Calculated properties

VCoGe [P6<sub>3</sub>mc, No. 186]
functional: PET-OMat-S (machine-learned potential)
lowest optical phonon frequency at Γ (imaginary shown as negative): 119.8 1/cm